Calculated properties

When the neutral selenium vacancy (V_{Se}) (site 3 of 3) in enargite-type copper selenophosphate (32-atom cell) is calculated with r²SCAN, the average displacement of first-nearest-neighbor atoms away from the defect site is 0.392 Å and the maximum host-atom displacement is 0.680 Å.